Simulation summary

We ran r2SCAN on monoclinic Y3Pt2Si4 (space group C2/m, #12) and found that its absorption cross section per unit volume of a small sphere in water from 400 to 700 nm is 19 μm²/μm³ and its absorption cross section per unit volume of a small sphere in water from 700 to 1350 nm is 6.8 μm²/μm³.
When orthorhombic TaNiGe (space group Pnma, #62) is calculated with r2SCAN, the absorption cross section per unit volume of a small sphere in water from 400 to 700 nm is 12 μm²/μm³ and the absorption cross section per unit volume of a small sphere in water from 700 to 1350 nm is 5.3 μm²/μm³.
When orthorhombic Li4Sm3Ge4 (space group Immm, #71) is calculated with r2SCAN, the absorption cross section per unit volume of a small sphere in water from 400 to 700 nm is 14 μm²/μm³ and the absorption cross section per unit volume of a small sphere in water from 700 to 1350 nm is 6.1 μm²/μm³.
When tetragonal Fr3Ag2Br7 (space group I4/mmm, #139) is calculated with r2SCAN+rVV10, the absorption cross section per unit volume of a small sphere in water from 400 to 700 nm is 6.7 μm²/μm³ and the absorption cross section per unit volume of a small sphere in water from 700 to 1350 nm is 29 μm²/μm³.
When tetragonal Mg5AuIn4 (space group P4/mmm, #123) is calculated with r2SCAN, the absorption cross section per unit volume of a small sphere in water from 400 to 700 nm is 7.2 μm²/μm³ and the absorption cross section per unit volume of a small sphere in water from 700 to 1350 nm is 1.5 μm²/μm³.
We ran r2SCAN on orthorhombic CaIr2Al5 (space group Immm, #71) and found that its absorption cross section per unit volume of a small sphere in water from 400 to 700 nm is 20 μm²/μm³ and its absorption cross section per unit volume of a small sphere in water from 700 to 1350 nm is 5.2 μm²/μm³.
When YAgHgCd (space group F-43m) is calculated with r2SCAN, the absorption cross section per unit volume of a small sphere in water from 400 to 700 nm is 21 μm²/μm³ and the absorption cross section per unit volume of a small sphere in water from 700 to 1350 nm is 4.3 μm²/μm³.
We ran r2SCAN on tetragonal La2Rh4GaGe3 (space group P-4m2, #115) and found that its absorption cross section per unit volume of a small sphere in water from 400 to 700 nm is 19 μm²/μm³ and its absorption cross section per unit volume of a small sphere in water from 700 to 1350 nm is 6.3 μm²/μm³.
We ran r2SCAN on tetragonal Pd5TlSb (space group P4/mmm, #123) and found that its absorption cross section per unit volume of a small sphere in water from 400 to 700 nm is 19 μm²/μm³ and its absorption cross section per unit volume of a small sphere in water from 700 to 1350 nm is 3.1 μm²/μm³.
When tetragonal Hf3ZnAl2 (space group P4/mmm, #123) is calculated with r2SCAN, the absorption cross section per unit volume of a small sphere in water from 400 to 700 nm is 16 μm²/μm³ and the absorption cross section per unit volume of a small sphere in water from 700 to 1350 nm is 6.2 μm²/μm³.
We ran r2SCAN on SrAuAl4Ge2 (space group R-3m) and found that its absorption cross section per unit volume of a small sphere in water from 400 to 700 nm is 8.8 μm²/μm³ and its absorption cross section per unit volume of a small sphere in water from 700 to 1350 nm is 6.6 μm²/μm³.
We ran r2SCAN on tetragonal Mg3Zn2Ga (space group P4/mmm, #123) and found that its absorption cross section per unit volume of a small sphere in water from 400 to 700 nm is 9.3 μm²/μm³ and its absorption cross section per unit volume of a small sphere in water from 700 to 1350 nm is 0.78 μm²/μm³.